Calculated properties

Crystal	Symmetry	Case	Theory	Remark	Result
Mg2ZnO3	Immm	(010) surface, 4.3 Å film	SevenNet-l3i5 (machine-learned potential)	-	surface energy σ 0.77 J m⁻²
In2TeSe	R3m	sheet, 1 layer	PBE+D3(BJ)	doubtful	electron affinity χ 4.16 eV